First-principles data

r2SCAN+rVV10 gives the etch step (*Ge)2(*GeH)Ge(OH) + HF(g) → (*Ge)(*GeH)GeF(OH) + *GeH (HF breaking the Ge-Ge back bond) on (OH + H)/Ge(100)-(2×1) (one pair on each dimer, every OH on the same side of the row) (at the Ge that starts bonded to O at 1.80, Ge at 2.44, Ge at 2.45 and Ge at 2.52 Å, whose 2.44 Å bond breaks, 1.28 nm² cell) a Ge-F distance at the transition state (a bond that the reaction forms) of 2.13 Å, a Ge-H distance at the transition state (a bond that the reaction forms) of 1.94 Å, a scissile F–H bond length in the transition structure of 1.05 Å and a scissile Ge–Ge bond length in the transition-state geometry of 3.22 Å.
r2SCAN+rVV10 gives a surface Hf atom (bonded to 5 O, and to O of the adsorbate; 1.2 Å below the adsorbate-free surface's top heavy atom) beside reacted O3 (split into HO2 (with H from the slab, on Hf) and H2NO (with NH2 from the slab, with no bond to the surface)) on aminated (001) surface of monoclinic HfO2 with 3.8 bridging NH2 and 3.8 bridging OH groups per nm² (coverage 0.95 per nm²) (remark: the surface is metastable, as it has a lower form; other products may be lower) a minimum Hf–O bond length of 1.96 Å, a max. Hf-O bond distance of 2.34 Å and a d(Hf–O_ads) of 2.28 Å.